DFT results

α-alumina [R-3c, rhombohedral], germanium substitutional on aluminum next to an oxygen monovacancy (Ge_Al–V_O), charge +1, atom: Al with 5 O at 1.83 to 1.93 Å, 2.0 Å from the defect; r2SCAN ΔSCF (remark: such values missed their lab check, which had only other elements); Al 2p core-level shift (CLS) referenced to the ideal bulk crystal 0.49 eV; initial-state component of the aluminum 2p XPS chemical shift, referenced to the defect-free host 0.75 eV; screening contribution to the Al 2p binding-energy shift with respect to the pristine crystal -0.26 eV
reaction Ta((CH3)3CN)(N(CH3)2)3(g) + 3 SiH2Cl2(g) → TaSi2(s) + CH3C(CH2)CH3(g) + 2 CH3NCH2(g) + SiCl2(g) + 2 HCN(g) + 9/2 H2(g) + 4 HCl(g); ωB97M-V with measured sublimation enthalpies and rev-vdW-DF2's formation energy of the solid (remark: this method missed its lab check); reaction enthalpy at 298 K 9.73 eV
AlN(10-10) with 1 ML NH2 atop surface Al and 1 ML H atop surface N (one per site), band of the less bonded N-H stretch of hydrogen-bonded NH2 bonded to Al (one mode per cell) at the reacting site after the step N-H* + SiMe3(NMe2) → N-SiMe3* + HNMe2, 0.9 nm² supercell; DFT-PBEsol (remark: the product may have lower forms); harmonic vibrational wavenumber ν̃ 3466 cm-1
dissociation of adsorbed CH2OH into adsorbed CH2 and OH on the Al-terminated Al3Ta(110) surface; harmonic transition-state theory on rev-vdW-DF2 (remark: this method missed its lab check on barriers); log10 of the forward rate constant in s⁻¹ at 200 °C 6.8; log10 of the forward rate constant in s⁻¹ at 300 °C 8.0; log10 of the forward rate constant in s⁻¹ at 400 °C 8.9; log10 of the site-normalized backward rate constant in s⁻¹ at unit coverages, 300 °C -4.5
the aqueous cleavage of the Si-O bond of Si(OH)3-OSiH3 (a cluster model of SiO2) by acid hydrolysis with H3O⁺, 1 further explicit water, etchant at 1 mol/L, associative path; ωB97M-V/C-PCM//B3LYP-D4 (remark: this method missed its lab check; with so few waters the separated reactants lie too high, so the etchant seems too reactive); Δ‡G at 25 °C (greatest increase from the reactants or any preceding local minimum) 66.6 kJ mol⁻¹; log₁₀(k_TST/s⁻¹) per bond (25 °C, [etchant] = 1 M) 1.1
0.5 ML O(3-fold hollow)/Mo(110)-(2×1), surface Mo atom (bonded to O and 10 Mo, and to O of the adsorbate; 1.0 Å below the adsorbate-free surface's top heavy atom) beside intact adsorbed benzaldehyde, adsorbate coverage of 0.89 per nm²; RPBE ΔSCF on r2SCAN+rVV10 geometries (remark: its lab check passed, but had no case like this); Mo 3d5/2 XPS peak position on a Fermi-referenced binding-energy scale calibrated with one measured line 228.23 eV; molybdenum 3d5/2 core-electron binding energy shift (ΔCEBE) from the same level in the substrate 0.33 eV
amorphous HfO2 with 6.7 OH groups/nm², Hf atom (bonded to 3 N and 5 C, and to O of the surface) of intact adsorbed HfCp(NMe2)3, adsorbate coverage of 0.84 per nm²; r2SCAN+rVV10 (remark: one small patch, and a learned potential made the glass; at best metastable, as a reacted form is lower; a bond of the surface opens); smallest bonded Hf–N distance 2.08 angstrom; length of the longest hafnium–nitrogen bond 2.30 angstrom; smallest bonded Hf–C distance 2.55 angstrom; length of the longest hafnium–carbon bond 2.62 angstrom; interatomic distance of the Hf-O bond (adsorbate to substrate) 2.14 angstrom; height relative to the topmost heavy atom of the surface before adsorption 1.9 angstrom
amorphous InGaZnO4 with a low mass density of 5.24 g cm⁻³, O atom (bonded to 3 In and 1 Ga; 2.66 Å from the defect) at interstitial H (charge +1; as a hydroxyl; nearest metals Zn at 2.4 Å, In at 2.6 Å, In at 2.9 Å, In at 3.1 Å and Ga at 3.2 Å); DFT-r2SCAN (remark: such values missed their lab check; a learned potential made the glass); nuclear quadrupole coupling constant C_Q of ¹⁷O -3.12 MHz; EFG asymmetry parameter η 0.53
non-crystalline SiO2 with free OH at an areal density of 1.4 nm⁻², etch step (*O)3Si(OH) + HF(g) + H2O(g) → (*O)3SiF + H2O(g) + H2O(g) (HF replacing OH, with H2O as the proton's relay), Si site, reactant r(Si-O) = 1.62, 1.64, 1.64, 1.66 Å, rupture of the 1.62 Å bond, A_cell = 1.45 nm²; HSE06-D3(BJ)//r2SCAN+rVV10 (remark: r2SCAN+rVV10 missed its lab check on barriers; one patch of a glass that a learned potential made; one site of one small amorphous model; other bonds change too; the surface is metastable, as it has a lower form); saddle-point energy relative to the separated-reactant asymptote -0.32 eV; energy barrier for the back reaction from the adsorbed product complex 0.78 eV; maximum energy increase from any state to any later state along the reaction path, counting desorption 0.71 eV
substitutional Br impurity at a lattice site 4.6 Å beneath the (111) surface of Pt; rev-vdW-DF2 (remark: this method missed its lab check on pure metals); Br-for-Pt substitutional energy with μ(Br) = E(HBr, gas) − ½E(H2, gas) and μ(Pt) = E(solid Pt) per atom 2.84 eV
Pca2_1 Hf0.5Zr0.5O2:Y with 6.25% Y on the cation sublattice and 1.56% compensating plus 3.12% uncompensated V_O on the O sublattice, unstressed, one Hf15Zr15Y2O61 special quasi-random structure, single-domain, long axis labelled 1, positive 3 along the polarization relative to the fluorite parent phase; r2SCAN+rVV10 (remark: not checked against measurements); stiffness tensor element c11 356 GPa; stiffness tensor element c22 371 GPa; stiffness tensor element c33 357 GPa; stiffness tensor element c23 123 GPa; stiffness tensor element c13 114 GPa; stiffness tensor element c12 146 GPa
4H-silicon carbide, tungsten substitutional on silicon (W_Si), 4H polytype, charge 0, spin 1, on the quasi-cubic site of Si, about C3v symmetry, nucleus: Si with 4 C at 1.87 to 1.89 Å, 3.2 Å from the atom with the most spin, mean of 3 alike; DFT-HSE06; spin density integrated over the atom's Voronoi cell 0.022 electrons; spin-up minus spin-down s occupation in the atom's PAW sphere 0.006 electrons; atomic p spin population ρp (PAW sphere) 0.009 electrons; d contribution to the site's PAW-sphere spin magnetisation 0.001 electrons
a-Si3N4 slab terminated by NH2 (4.3 nm⁻²) and NH (4.3 nm⁻²), reaction N-H* + HfCp(NMe2)3 → N-Hf(C5H5)(NMe2)2* + HNMe2 (HfCp(NMe2)3 = (cyclopentadienyl)tris(dimethylamido)hafnium) at a full inhibitor layer of butanoic acid (bound by nPrCOOH + NH2* → C4H7O2* + NH3; 4.3 per nm²), less one molecule per cell,, supercell area 1.16 nm², p_gas = 10 Pa; transition-state theory on r2SCAN+rVV10 (remark: not checked against measurements; a higher saddle may lie on the way; an unconfirmed saddle; its edge-sharing tetrahedra may be unusually reactive; one patch of a glass that a learned potential made; the slab has a lower form; with estimated vibrations); log10(A / s⁻¹) for the reaction from the adsorbed state at 250 °C 11.0
non-crystalline In–Ga–Zn oxide with [In]:[Ga]:[Zn] = 2:1:3, In atom (neighbours O at 2.12, 2.12, 2.25, 2.27, 2.30 and 2.31 Å; nearest metal Zn at 3.10 Å; 5.13 Å from the defect) at an O vacancy (charge +1; the missing O was bonded to 1 In, 1 Ga and 1 Zn; nearest metals Ga at 2.0 Å, Zn at 2.2 Å, In at 2.3 Å, In at 2.9 Å and Zn at 3.2 Å); DFT-r2SCAN (remark: a learned potential made the glass; this form is never the stable one in HSE06); s-like net spin within the atom's PAW radius 0.004 electrons; p-electron spin moment of the atom within its PAW sphere 0.001 electrons; l = 2 spin population in the atom's PAW augmentation sphere 0.001 electrons
elementary step acac* → CH3C(O)CC(CH3)O* + H* on the (111) surface of iridium, acac: acetylacetonate; RPBE//rev-vdW-DF2; reaction barrier measured from the adsorbed reactant 0.32 eV
a Ge dangling bond (backed by two Ge and one O) near the interface of GeO2 on Ge(001), 0.8 Å into the Ge from interface 1; DFT-HSE06 (remark: one site in one model); net spin magnetic moment in charge state -1 0.00 μB; d_min of the Ge atom (bond to O, q = -1) 1.805 angstrom; IAO charge of the Ge atom, charge state -1 0.42 e